Relaxed structures from a DFT study of the reaction H(g) + F* → HF(g) (abstraction by a radical) at a surface Si atom on otherwise H-covered 4H-SiC(11-20)

They can include metastable forms and reference structures, such as a clean host or a free molecule. Learned potentials proposed many of the starting structures, and made any amorphous part.

A slab (C40FH31Si40), relaxed in r2SCAN+rVV10 with the first 32 atoms held:
112
Lattice="10.6518 0 0 0 10.0684 0 0 0 22.5" pbc="T T F"
H 0.185 2.021 6
H 5.511 2.021 6
H 3.736 4.538 6
H 9.062 4.538 6
H 1.59 7.055 6
H 6.916 7.055 6
H 3.365 9.572 6
H 8.691 9.572 6
H 3.172 2.25 6.335
H 8.498 2.25 6.335
H 1.397 4.767 6.335
H 6.723 4.767 6.335
H 3.929 7.284 6.335
H 9.255 7.284 6.335
H 0.379 9.801 6.335
H 5.704 9.801 6.335
Si 2.663 0 7.217
Si 7.989 0 7.217
C 2.663 1.89 7.217
C 7.989 1.89 7.217
Si 0.888 2.517 7.217
Si 6.213 2.517 7.217
C 0.888 4.407 7.217
C 6.213 4.407 7.217
Si 4.438 5.034 7.217
Si 9.764 5.034 7.217
C 4.438 6.924 7.217
C 9.764 6.924 7.217
Si 0.888 7.551 7.217
Si 6.213 7.551 7.217
C 0.888 9.441 7.217
C 6.213 9.441 7.217
Si 5.317 0.004 8.738
Si 10.643 0.004 8.739
C -0.001 1.895 8.743
C 5.325 1.895 8.743
Si 3.554 2.52 8.739
Si 8.881 2.521 8.739
C 3.554 4.402 8.746
C 8.881 4.402 8.745
Si 1.783 5.038 8.739
Si 7.111 5.038 8.738
C 1.776 6.929 8.743
C 7.102 6.929 8.743
Si 3.546 7.555 8.738
Si 8.873 7.555 8.739
C 3.546 9.436 8.745
C 8.872 9.436 8.745
Si 2.657 0.003 10.279
Si 7.984 0.003 10.279
C 2.664 1.896 10.275
C 7.989 1.895 10.274
Si 0.89 2.519 10.279
Si 6.216 2.519 10.277
C 0.893 4.406 10.275
C 6.218 4.406 10.273
Si 4.444 5.038 10.277
Si 9.77 5.037 10.279
C 4.437 6.929 10.274
C 9.764 6.929 10.275
Si 0.885 7.554 10.278
Si 6.211 7.554 10.277
C 0.883 9.441 10.274
C 6.209 9.441 10.274
Si 5.318 0.003 11.81
Si 10.644 0.003 11.811
C 5.323 1.892 11.814
C 10.648 1.892 11.814
Si 3.555 2.52 11.813
Si 8.881 2.523 11.81
C 3.554 4.405 11.823
C 8.878 4.405 11.816
Si 1.78 5.038 11.814
Si 7.11 5.037 11.807
C 1.778 6.927 11.815
C 7.105 6.926 11.813
Si 3.544 7.559 11.808
Si 8.873 7.558 11.81
C 3.548 9.439 11.816
C 8.874 9.439 11.816
Si 2.655 0.015 13.341
Si 7.983 0.016 13.34
C 2.644 1.886 13.319
C 7.971 1.889 13.318
Si 0.893 2.526 13.337
Si 6.218 2.522 13.337
C 0.86 4.388 13.313
C 6.185 4.388 13.312
Si 9.769 5.049 13.341
Si 4.464 5.06 13.31
C 4.46 6.915 13.313
C 9.781 6.922 13.319
Si 0.882 7.559 13.338
Si 6.211 7.562 13.336
C 0.911 9.421 13.313
C 6.238 9.423 13.313
H 3.147 2.265 14.216
H 8.478 2.259 14.217
H 1.382 4.729 14.216
H 6.696 4.746 14.215
H 3.949 7.261 14.22
H 9.274 7.293 14.217
H 0.397 9.769 14.219
H 5.723 9.769 14.219
H 0.201 2.055 14.574
H 5.531 2.05 14.574
H 9.078 4.586 14.579
H 1.572 7.09 14.575
H 6.898 7.091 14.575
H 3.343 9.614 14.579
H 8.669 9.62 14.58
F 3.732 4.581 14.665

A slab (C40FH31Si40), relaxed in r2SCAN+rVV10 with the first 32 atoms held:
112
Lattice="10.6518 0 0 0 10.0684 0 0 0 25" pbc="T T F"
H 0.185 2.021 6
H 5.511 2.021 6
H 3.736 4.538 6
H 9.062 4.538 6
H 1.59 7.055 6
H 6.916 7.055 6
H 3.365 9.572 6
H 8.691 9.572 6
H 3.172 2.25 6.335
H 8.498 2.25 6.335
H 1.397 4.767 6.335
H 6.723 4.767 6.335
H 3.929 7.284 6.335
H 9.255 7.284 6.335
H 0.379 9.801 6.335
H 5.704 9.801 6.335
Si 2.663 0 7.217
Si 7.989 0 7.217
C 2.663 1.89 7.217
C 7.989 1.89 7.217
Si 0.888 2.517 7.217
Si 6.213 2.517 7.217
C 0.888 4.407 7.217
C 6.213 4.407 7.217
Si 4.438 5.034 7.217
Si 9.764 5.034 7.217
C 4.438 6.924 7.217
C 9.764 6.924 7.217
Si 0.888 7.551 7.217
Si 6.213 7.551 7.217
C 0.888 9.441 7.217
C 6.213 9.441 7.217
Si 5.317 0.004 8.738
Si 10.643 0.004 8.739
C -0.001 1.895 8.743
C 5.325 1.895 8.743
Si 3.554 2.52 8.739
Si 8.881 2.521 8.739
C 3.554 4.402 8.746
C 8.881 4.402 8.745
Si 1.783 5.038 8.739
Si 7.111 5.038 8.738
C 1.776 6.929 8.743
C 7.102 6.929 8.743
Si 3.546 7.555 8.738
Si 8.873 7.555 8.739
C 3.546 9.436 8.745
C 8.872 9.436 8.745
Si 2.657 0.003 10.279
Si 7.984 0.003 10.279
C 2.664 1.896 10.275
C 7.989 1.895 10.274
Si 0.89 2.519 10.279
Si 6.216 2.519 10.277
C 0.893 4.406 10.275
C 6.218 4.406 10.273
Si 4.444 5.038 10.277
Si 9.77 5.037 10.279
C 4.437 6.929 10.274
C 9.764 6.929 10.275
Si 0.885 7.554 10.278
Si 6.211 7.554 10.277
C 0.883 9.441 10.274
C 6.209 9.441 10.274
Si 5.318 0.003 11.81
Si 10.644 0.003 11.811
C 5.323 1.892 11.814
C 10.648 1.892 11.814
Si 3.555 2.52 11.813
Si 8.881 2.523 11.81
C 3.554 4.405 11.823
C 8.878 4.405 11.816
Si 1.78 5.038 11.814
Si 7.11 5.037 11.807
C 1.778 6.927 11.814
C 7.105 6.926 11.813
Si 3.544 7.559 11.808
Si 8.873 7.558 11.81
C 3.548 9.439 11.816
C 8.874 9.439 11.816
Si 2.655 0.015 13.341
Si 7.983 0.016 13.34
C 2.644 1.886 13.319
C 7.971 1.889 13.318
Si 0.893 2.526 13.337
Si 6.218 2.522 13.337
C 0.86 4.388 13.313
C 6.185 4.388 13.312
Si 9.769 5.049 13.341
Si 4.464 5.06 13.31
C 4.46 6.915 13.313
C 9.781 6.922 13.319
Si 0.882 7.559 13.338
Si 6.211 7.562 13.335
C 0.911 9.421 13.313
C 6.238 9.423 13.313
H 3.147 2.265 14.216
H 8.478 2.259 14.217
H 1.382 4.729 14.216
H 6.696 4.746 14.215
H 3.949 7.261 14.22
H 9.274 7.293 14.217
H 0.397 9.769 14.219
H 5.723 9.769 14.219
H 0.201 2.055 14.574
H 5.531 2.05 14.574
H 9.078 4.586 14.579
H 1.572 7.09 14.575
H 6.898 7.091 14.575
H 3.343 9.614 14.579
H 8.669 9.62 14.58
F 3.732 4.581 14.665

A slab (C40FH32Si40, net moment 1 μB), relaxed in r2SCAN+rVV10 with the first 32 atoms held:
113
Lattice="10.6518 0 0 0 10.0684 0 0 0 25" pbc="T T F"
H 0.185 2.021 6
H 5.511 2.021 6
H 3.736 4.538 6
H 9.062 4.538 6
H 1.59 7.055 6
H 6.916 7.055 6
H 3.365 9.572 6
H 8.691 9.572 6
H 3.172 2.25 6.335
H 8.498 2.25 6.335
H 1.397 4.767 6.335
H 6.723 4.767 6.335
H 3.929 7.284 6.335
H 9.255 7.284 6.335
H 0.379 9.801 6.335
H 5.704 9.801 6.335
Si 2.663 0 7.217
Si 7.989 0 7.217
C 2.663 1.89 7.217
C 7.989 1.89 7.217
Si 0.888 2.517 7.217
Si 6.213 2.517 7.217
C 0.888 4.407 7.217
C 6.213 4.407 7.217
Si 4.438 5.034 7.217
Si 9.764 5.034 7.217
C 4.438 6.924 7.217
C 9.764 6.924 7.217
Si 0.888 7.551 7.217
Si 6.213 7.551 7.217
C 0.888 9.441 7.217
C 6.213 9.441 7.217
Si 5.317 0.004 8.738
Si 10.643 0.004 8.739
C -0.001 1.895 8.743
C 5.325 1.895 8.743
Si 3.554 2.52 8.739
Si 8.881 2.521 8.739
C 3.554 4.402 8.746
C 8.881 4.402 8.745
Si 1.784 5.038 8.739
Si 7.111 5.038 8.738
C 1.776 6.929 8.743
C 7.102 6.929 8.743
Si 3.546 7.555 8.738
Si 8.873 7.555 8.739
C 3.546 9.436 8.745
C 8.872 9.436 8.745
Si 2.658 0.003 10.279
Si 7.984 0.003 10.279
C 2.664 1.896 10.275
C 7.989 1.895 10.275
Si 0.89 2.519 10.279
Si 6.216 2.519 10.277
C 0.893 4.406 10.275
C 6.218 4.406 10.273
Si 4.444 5.038 10.277
Si 9.77 5.037 10.279
C 4.437 6.929 10.274
C 9.764 6.929 10.275
Si 0.885 7.554 10.278
Si 6.211 7.554 10.277
C 0.883 9.441 10.274
C 6.209 9.441 10.274
Si 5.318 0.003 11.81
Si 10.644 0.003 11.811
C 5.323 1.892 11.814
C 10.648 1.892 11.814
Si 3.554 2.52 11.813
Si 8.881 2.523 11.81
C 3.554 4.405 11.823
C 8.878 4.405 11.816
Si 1.78 5.038 11.814
Si 7.11 5.037 11.807
C 1.778 6.927 11.815
C 7.105 6.926 11.813
Si 3.544 7.559 11.808
Si 8.873 7.558 11.81
C 3.548 9.439 11.816
C 8.874 9.439 11.816
Si 2.655 0.015 13.341
Si 7.983 0.016 13.34
C 2.644 1.886 13.319
C 7.971 1.889 13.318
Si 0.893 2.526 13.337
Si 6.218 2.522 13.337
C 0.86 4.388 13.313
C 6.185 4.387 13.312
Si 9.769 5.049 13.341
Si 4.464 5.06 13.309
C 4.46 6.915 13.313
C 9.781 6.922 13.319
Si 0.882 7.559 13.338
Si 6.211 7.562 13.336
C 0.911 9.421 13.313
C 6.237 9.423 13.313
H 3.147 2.265 14.215
H 8.478 2.258 14.217
H 1.382 4.729 14.216
H 6.696 4.746 14.215
H 3.948 7.261 14.22
H 9.274 7.293 14.217
H 0.398 9.769 14.219
H 5.723 9.769 14.219
H 0.201 2.055 14.574
H 5.531 2.05 14.574
H 9.078 4.586 14.579
H 1.572 7.09 14.575
H 6.898 7.091 14.575
H 3.344 9.615 14.578
H 8.669 9.62 14.58
F 3.731 4.58 14.665
H 4.306 7.48 19.384

A slab (C40FH32Si40, net moment 1 μB), relaxed in r2SCAN+rVV10 with the first 32 atoms held:
113
Lattice="10.6518 0 0 0 10.0684 0 0 0 25" pbc="T T F"
H 0.185 2.021 6
H 5.511 2.021 6
H 3.736 4.538 6
H 9.062 4.538 6
H 1.59 7.055 6
H 6.916 7.055 6
H 3.365 9.572 6
H 8.691 9.572 6
H 3.172 2.25 6.335
H 8.498 2.25 6.335
H 1.397 4.767 6.335
H 6.723 4.767 6.335
H 3.929 7.284 6.335
H 9.255 7.284 6.335
H 0.379 9.801 6.335
H 5.704 9.801 6.335
Si 2.663 0 7.217
Si 7.989 0 7.217
C 2.663 1.89 7.217
C 7.989 1.89 7.217
Si 0.888 2.517 7.217
Si 6.213 2.517 7.217
C 0.888 4.407 7.217
C 6.213 4.407 7.217
Si 4.438 5.034 7.217
Si 9.764 5.034 7.217
C 4.438 6.924 7.217
C 9.764 6.924 7.217
Si 0.888 7.551 7.217
Si 6.213 7.551 7.217
C 0.888 9.441 7.217
C 6.213 9.441 7.217
Si 5.317 0.004 8.738
Si 10.643 0.004 8.739
C -0.001 1.895 8.743
C 5.324 1.895 8.742
Si 3.554 2.521 8.739
Si 8.881 2.521 8.739
C 3.554 4.402 8.746
C 8.881 4.402 8.745
Si 1.784 5.038 8.739
Si 7.111 5.038 8.738
C 1.776 6.929 8.743
C 7.103 6.929 8.742
Si 3.546 7.556 8.738
Si 8.873 7.555 8.739
C 3.546 9.436 8.745
C 8.872 9.436 8.745
Si 2.658 0.003 10.279
Si 7.984 0.003 10.278
C 2.664 1.896 10.276
C 7.989 1.896 10.274
Si 0.89 2.52 10.279
Si 6.216 2.519 10.277
C 0.893 4.407 10.275
C 6.218 4.406 10.273
Si 4.444 5.037 10.277
Si 9.77 5.037 10.279
C 4.437 6.929 10.274
C 9.764 6.93 10.275
Si 0.885 7.554 10.278
Si 6.211 7.554 10.277
C 0.883 9.44 10.274
C 6.209 9.44 10.273
Si 5.318 0.003 11.81
Si 10.644 0.004 11.811
C 5.323 1.892 11.813
C 10.649 1.892 11.814
Si 3.555 2.52 11.813
Si 8.881 2.523 11.81
C 3.554 4.405 11.824
C 8.878 4.405 11.816
Si 1.78 5.039 11.814
Si 7.111 5.038 11.807
C 1.778 6.927 11.815
C 7.104 6.926 11.813
Si 3.545 7.559 11.809
Si 8.872 7.558 11.81
C 3.549 9.439 11.817
C 8.874 9.44 11.816
Si 2.656 0.015 13.342
Si 7.983 0.016 13.34
C 2.645 1.886 13.319
C 7.971 1.889 13.318
Si 0.893 2.526 13.337
Si 6.218 2.522 13.336
C 0.86 4.388 13.314
C 6.185 4.387 13.311
Si 9.769 5.049 13.341
Si 4.464 5.06 13.311
C 4.46 6.915 13.314
C 9.781 6.922 13.318
Si 0.882 7.56 13.338
Si 6.211 7.562 13.335
C 0.911 9.422 13.313
C 6.238 9.423 13.313
H 3.147 2.265 14.216
H 8.478 2.259 14.217
H 1.381 4.729 14.217
H 6.698 4.745 14.215
H 3.948 7.262 14.22
H 9.274 7.293 14.217
H 0.397 9.769 14.219
H 5.723 9.767 14.219
H 5.53 2.047 14.571
H 0.202 2.055 14.574
H 9.078 4.586 14.579
H 1.571 7.09 14.576
H 6.9 7.091 14.573
H 3.344 9.614 14.579
H 8.669 9.621 14.581
F 3.733 4.578 14.666
H 4.674 5.038 18.812

A slab (C40FH32Si40, net moment 1 μB), relaxed in r2SCAN+rVV10 with the first 32 atoms held:
113
Lattice="10.6518 0 0 0 10.0684 0 0 0 25" pbc="T T F"
H 0.185 2.021 6
H 5.511 2.021 6
H 3.736 4.538 6
H 9.062 4.538 6
H 1.59 7.055 6
H 6.916 7.055 6
H 3.365 9.572 6
H 8.691 9.572 6
H 3.172 2.25 6.335
H 8.498 2.25 6.335
H 1.397 4.767 6.335
H 6.723 4.767 6.335
H 3.929 7.284 6.335
H 9.255 7.284 6.335
H 0.379 9.801 6.335
H 5.704 9.801 6.335
Si 2.663 0 7.217
Si 7.989 0 7.217
C 2.663 1.89 7.217
C 7.989 1.89 7.217
Si 0.888 2.517 7.217
Si 6.213 2.517 7.217
C 0.888 4.407 7.217
C 6.213 4.407 7.217
Si 4.438 5.034 7.217
Si 9.764 5.034 7.217
C 4.438 6.924 7.217
C 9.764 6.924 7.217
Si 0.888 7.551 7.217
Si 6.213 7.551 7.217
C 0.888 9.441 7.217
C 6.213 9.441 7.217
Si 5.317 0.004 8.738
Si 10.643 0.004 8.739
C -0.001 1.895 8.743
C 5.325 1.895 8.74
Si 3.555 2.52 8.739
Si 8.881 2.521 8.739
C 3.554 4.402 8.746
C 8.881 4.402 8.746
Si 1.783 5.038 8.739
Si 7.111 5.038 8.738
C 1.776 6.929 8.743
C 7.102 6.929 8.743
Si 3.546 7.556 8.738
Si 8.873 7.555 8.739
C 3.546 9.436 8.745
C 8.872 9.436 8.745
Si 2.658 0.003 10.279
Si 7.984 0.002 10.279
C 2.664 1.896 10.275
C 7.99 1.895 10.276
Si 0.891 2.519 10.279
Si 6.218 2.52 10.274
C 0.893 4.406 10.276
C 6.217 4.406 10.275
Si 4.443 5.037 10.278
Si 9.769 5.037 10.28
C 4.437 6.929 10.274
C 9.763 6.929 10.275
Si 0.885 7.554 10.278
Si 6.211 7.554 10.277
C 0.883 9.44 10.274
C 6.209 9.44 10.273
Si 5.318 0.002 11.809
Si 10.645 0.004 11.812
C -0.001 1.892 11.815
C 5.32 1.889 11.805
Si 3.554 2.519 11.813
Si 8.882 2.524 11.81
C 3.554 4.404 11.825
C 8.876 4.404 11.819
Si 1.779 5.038 11.815
Si 7.11 5.038 11.808
C 1.777 6.927 11.815
C 7.104 6.928 11.814
Si 3.544 7.56 11.808
Si 8.873 7.558 11.811
C 3.549 9.439 11.815
C 8.875 9.439 11.816
Si 2.657 0.013 13.342
Si 7.984 0.012 13.342
C 2.648 1.884 13.321
C 7.978 1.884 13.326
Si 0.896 2.525 13.34
Si 6.221 2.525 13.327
C 0.86 4.387 13.314
C 6.182 4.395 13.32
Si 9.769 5.049 13.343
Si 4.459 5.063 13.314
C 4.458 6.917 13.313
C 9.781 6.921 13.319
Si 0.882 7.559 13.338
Si 6.209 7.564 13.337
C 0.911 9.421 13.313
C 6.237 9.425 13.314
H 3.159 2.262 14.215
H 8.487 2.256 14.223
H 1.381 4.73 14.218
H 6.695 4.753 14.222
H 3.946 7.265 14.219
H 9.274 7.293 14.218
H 0.398 9.769 14.22
H 5.724 9.783 14.218
H 0.203 2.054 14.576
H 9.078 4.586 14.581
H 1.572 7.09 14.575
H 6.897 7.093 14.576
H 3.343 9.607 14.577
H 8.669 9.612 14.581
F 3.724 4.587 14.668
H 4.95 1.556 16.116
H 4.697 1.267 16.756
